Calculated properties

(001) In<sub>2</sub>AlAs<sub>3</sub> surface (I-4m2), top layer a half layer of In, then As and In, from the bulk band edges by r²SCAN+rVV10 -> IP 4.73 eV
(112) MgCrO<sub>4</sub> surface (Cmcm), top layer O, then O, from the bulk band edges by r²SCAN -> IP 8.41 eV
(102) CdBeS<sub>2</sub> surface (I-42d), top layer S, then Cd<sub>2</sub>Be<sub>2</sub>S<sub>2</sub>, from the bulk band edges by HSE -> IP 6.83 eV
(101) RbMnF<sub>4</sub>·H<sub>2</sub>O surface (C2/c), top layer Rb, then FH, from the bulk band edges by HSE -> IP 6.95 eV
(11-20) CaLaPS surface (R3m), top layer CaLaPS, then CaLaPS, from the bulk band edges by r²SCAN+rVV10 -> IP 4.28 eV
(110) AgSbO(SeO<sub>3</sub>)<sub>2</sub> surface (Cmcm), top layer O, then a half layer of Ag, Se and 3 O, from the bulk band edges by r²SCAN+rVV10 -> IP 6.21 eV
(010) KCuNpS<sub>3</sub> surface (Cmcm), top layer K, then 2 S, from the bulk band edges by r²SCAN -> IP 3.08 eV
C14H10AgN5O3S2 (P2/c), (001) surface, ending in O over AgNO, from the bulk band edges by r²SCAN+rVV10 -> IP 7.13 eV
(001) As<sub>2</sub>S<sub>3</sub>O<sub>12</sub> surface (P2<sub>1</sub>/c), top layer O, then 2 O, from the bulk band edges by HSE -> IP 9.81 eV
(111) PtIn<sub>6</sub>Ga<sub>2</sub>O<sub>8</sub> surface (Fm-3m), top layer 3 O, then In<sub>3</sub>Ga, from the bulk band edges by HSE -> IP 5.72 eV
(110) ZnBeGe<sub>2</sub>N<sub>4</sub> surface (I-4), top layer N, then BeGe, from the bulk band edges by HSE -> IP 7.15 eV
Ca3SnS4 (P4/mmm), (001) surface, ending in SnS over CaS, from the bulk band edges by r²SCAN -> IP 4.26 eV
(001) Gd<sub>3</sub>RuO<sub>7</sub> surface (Cmcm), top layer a half layer of O, then a half layer of GdRu, a half layer of O and Gd<sub>2</sub>O<sub>3</sub>, from the bulk band edges by HSE -> IP 6.25 eV
(001) Sn<sub>2</sub>P<sub>2</sub>Se<sub>6</sub> surface (P2<sub>1</sub>/c), top layer Se, then Sn, from the bulk band edges by HSE -> IP 5.71 eV
(001) C<sub>11</sub>H<sub>16</sub>NO<sub>5</sub>P surface (P2<sub>1</sub>), top layer H, then H and 2 C, from the bulk band edges by r²SCAN+rVV10 -> IP 6.03 eV
(001) BiAuOTe surface (P4/nmm), top layer a half layer of Au, then Te, from the bulk band edges by r²SCAN -> IP 5.10 eV